DFT results

Formula; Symmetry; System; Functional; Remark; Result; experiment
CsMgAs; P4/nmm; -; BEEF-vdW; -; "directionally averaged hole effective mass (harmonic mean) 0.728 mₑ; Voigt–Reuss–Hill shear modulus 13.53 GPa; E_VRH 31.94 GPa; elastic modulus C11 53.17 GPa; elastic modulus C12 6.56 GPa"; -
Y4S4TeSe; C2/m; -; HISS+SOC; -; computed E_gap 2.91 eV; -
InBiS3; C2/m; -; DFT (LDA); -; lowest q = 0 optical phonon frequency ν_opt (minus sign if imaginary) 17.56 cm⁻¹; -
NiAuPb2; P-3m1; -; DFT-HSE06; -; lowest q = 0 optical phonon frequency ν_opt (minus sign if imaginary) 77.61 cm⁻¹; -
SrCd5Se6; C2/m; -; DFT-PBEsol; -; ΔEf -0.73 eV atom⁻¹; -
Au3Li; P4/mmm; -; vdW-DF-cx; doubtful; Fermi-surface average of vF 9.995 10⁵ m/s; -
zinc metagermanate; Amm2; +3% uniaxial strain along [010]; DFT-r2SCAN; -; computed E_gap 1.95 eV; -
Bi2Se2Te; Immm; -; OFR2; doubtful: it includes the strain energy of another functional's geometry; ΔEf -0.27 eV atom⁻¹; Bi2Se2Te (R-3m): formation enthalpy = -128 kJ/mol, or -0.265 eV/atom
YCuOSe; P4/nmm; -; MACE-MPA-0 (machine-learned potential); -; bulk modulus B 67 GPa; -
ordered Ba0.5Sr0.5Te; P4/mmm; -1% uniaxial strain along [001]; WC; -; "strain-induced change in total energy 1.056 meV/atom; tension-positive uniaxial stress -0.907 GPa"; -
NaMoAl2F6; Fm-3m; on the lattice of NaMoTl2F6; DFT-HSE06; -; computed E_gap 2.24 eV; -
ordered In0.2Al0.8N; R3m; -; PET-OMat-S (machine-learned potential); without LO-TO splitting; top zone-centre optical mode 834 cm⁻¹; -
PdGeS4; P2/m; at 4 GPa; r2SCAN+rVV10; -; V/N 18.0 A^3/atom; -
Ta2V2GeSi; P4mm; -; SevenNet-0 (machine-learned potential); -; ΔEf -0.51 eV atom⁻¹; -
CoPt8; I4/mmm; at 10 GPa; DFT-PBEsol; -; V/N 14.2 A^3/atom; -
Ni2Si3; P6_3/mmc; -; DFT-HSE06; -; bulk modulus B 174 GPa; -